Computed values

cadmium germanium diphosphide (CdGeP2) in Amm2; DFT (PBEsol); formation energy from the elements 0.02 eV atom⁻¹; vs experiment: CdGeP2 (I-42d): formation enthalpy -97.2 kJ/mol
Zr2FeIr in P4/mmm; DFT (PBEsol); formation energy from the elements -0.54 eV atom⁻¹
NaInBi in P1; PET-OMAD-S (machine-learned potential); formation energy from the elements -0.20 eV atom⁻¹
Hg8Te3Se5 in Cm; rVV10; formation energy from the elements -0.05 eV atom⁻¹